InGaZnO4 in a low-density amorphous state at 5.24 g/cm³, O atom (bonded to 2 In and 1 Ga at 1.81 to 2.16 Å), defect-free, melt-quenched sample 2 / HSE06 on r²SCAN geometries (remark: such values missed their lab check; a learned potential made the glass) / quadrupole coupling C_Q of ¹⁷O: 5.11 MHz